First-principles data

At the optPBE-vdW level, Na2OsRuF12 in C2, No. 5 shows a calculated energy band gap of 0.52 eV.

According to SCAN, a (010) slab of LiMgInO3 in Imm2, No. 44 (6.4 Å thick film) has a calculated energy band gap of 2.75 eV.

According to MGGAC, a neutral missing selenium atom (site 3 of 4) in CuIn5Se8 in C2, No. 5 (supercell size: 28 atoms) has a calculated largest eigenvalue gap in the neighborhood of the Fermi level of 1.107 eV and a calculated highest occupied to lowest unoccupied eigenvalue gap of 1.107 eV. Experimentally, undoped CuIn5Se8 (phase not stated) has a band gap of 1.15 eV.

According to PET-OMat-S (machine-learned potential), Bi substituting for Se (4-fold site) in Cr4TiSe8 in P-3m1 (1 in 16) has a substitutional energy of 1.59 eV.

According to HSE06+D3(BJ), AgNCO in P21/m, No. 11 has a calculated largest eigenvalue gap in the neighborhood of the Fermi level of 4.465 eV and a calculated highest occupied to lowest unoccupied eigenvalue gap of 4.465 eV.

According to DFT (r2SCAN), Hf2PtAu in P21/m, No. 11 has a density of states within about 0.2 eV of the Fermi energy of 0.547 states/eV per atom.

According to vdW-DF2, a (100) slab of MnAuZn2 in I-4m2, No. 119 (4.0 Å thick film) (remark: doubtful) has a spin polarisation of the electronic states near the Fermi level of -38.95 %.

At the r²SCAN+D3(BJ)-ATM level, a neutral missing calcium atom in BaCaSbBr in R-3m, No. 166 (supercell size: 32 atoms) shows a net spin magnetic moment per cell of 2 μB and a largest on-site spin moment of 0.313 μB.

According to MACE-MPA-0 (machine-learned potential), oxygen-site sulfur in Y3InO in P63/mmc, No. 194 (sublattice concentration 1/6) has a substitutional energy of 3.09 eV.

At the SevenNet-l3i5 (machine-learned potential) level, Nb4MnFe3 in Im-3m, No. 229 shows an excess enthalpy over a mechanical mixture of Pm-3m NbMn and Pm-3m NbFe of -27.96 meV atom⁻¹.

At the vdW-DF2 level, AlGa3S6 in Cm shows an enthalpy of formation of -0.89 eV per atom.

According to hybrid DFT (HSE06), oxygen-site sulfur (site 1 of 4) in Zn2Si3O8 in C2/m, No. 12 (sublattice concentration 1/24) has a calculated largest eigenvalue gap in the neighborhood of the Fermi level of 4.797 eV and a calculated highest occupied to lowest unoccupied eigenvalue gap of 4.797 eV.

According to r²SCAN+D3(BJ)-ATM+SOC, a (101) slab of Sr4Ag in I4/m, No. 87 (11.2 Å thick film) (remark: doubtful: it includes the strain energy of another functional's geometry) has an E_surf of 0.55 J/m².

According to PET-MAD-S 1.6 (machine-learned potential), a neutral nitrogen antisite on the carbon site in Y4CNO2 in I4/mmm, No. 139 (32-atom supercell, elemental reference states) has a formation energy E_f of -2.49 eV.

According to DFT (PBEsol), Y4Cu4O4Se3S in I4mm has an average electron effective mass of 0.25 m₀.

According to SevenNet-0 (machine-learned potential), BaPd4B in Pnma, No. 62 has an enthalpy of formation of -0.54 eV per atom.

According to HSE06+D3(BJ), a neutral missing selenium atom (site 1 of 5) in Ga8TeSe5S2 in P3m1, No. 156 (supercell size: 48 atoms) has a calculated largest eigenvalue gap in the neighborhood of the Fermi level of 0.676 eV and a calculated highest occupied to lowest unoccupied eigenvalue gap of 0.676 eV.

At the DFT (r2SCAN) level, a (001) surface slab of Y5Ir2 (thickness ≈ 7 Å) shows a calculated energy band gap of 0.00 eV.

According to PBEsol+DMFT, VSnS4 in C2/m, No. 12 has a maximum PM-phase persistent d-shell moment of 0.664 μB, a largest instantaneous d-electron local moment of 1.863 μB and a quasiparticle mass renormalization of 1.535.

At the optB88-vdW level, a (110) slab of Y2IrIn in P4/mmm, No. 123 (12.1 Å thick film) (remark: doubtful: it includes the strain energy of another functional's geometry) shows an E_surf of 1.24 J/m².

According to hybrid DFT (HSE06), Ga substituting for In (site 3 of 5) in In5AlN5As in P1 (1 in 10) (remark: doubtful: it includes the strain energy of another functional's geometry) has a substitutional energy of -0.21 eV.

According to optPBE-vdW, a neutral missing nickel atom in Ru2CoNi2Al5 in P4/mmm, No. 123 (supercell size: 40 atoms) has a density of states within about 0.4 eV of the Fermi energy of 0.510 states/eV per atom, a spin polarisation of the electronic states near the Fermi level of 3.58 % and a largest on-site spin moment of 0.467 μB.

At the r²SCAN+rVV10 level, manganese-site zinc in Ti2MnIr2CoAl2 in P-4m2, No. 115 (sublattice concentration 1/4) (remark: doubtful) shows a density of states within about 0.4 eV of the Fermi energy of 0.336 states/eV per atom, a spin polarisation of the electronic states near the Fermi level of 33.65 %, a net spin magnetic moment per cell of 6.999 μB and a largest on-site spin moment of 3.698 μB.

According to DFT (r2SCAN), a (100) slab of MgPdGa in Pnma, No. 62 (5.8 Å thick film) has an E_surf of 1.09 J/m².